First-principles data

| Formula | Space group | System | Theory | Remark | Result |
|---|---|---|---|---|---|
| lead mercury bromide Pb2HgBr6 | #148 | - | r2SCAN, averaged at 300 K | - | average hole effective mass 2.31 m0 |
| platinum iodide PtI2 | #14 | temperature: 300, doping: 18 | r2SCAN's bands with HSE06's correction to the gap (without spin-orbit coupling) | - | calculated bandgap used in the calculation (negative if the bands overlap) 1.54 eV |
| magnesium zinc oxide Mg3ZnO4 | #139 | gap: HSE06, wavelength: 589, thickness: 500 | r2SCAN with independent particles and HSE06's gap, at long wavelengths | - | static refractive index in the independent-particle approximation 1.78; zero-frequency birefringence at the independent-particle level 0.013 |
| cesium palladium telluride Cs2Pd3Te4 | #69 | - | r2SCAN+rVV10 | without LO-TO splitting | ω_max(Γ) 213 1/cm |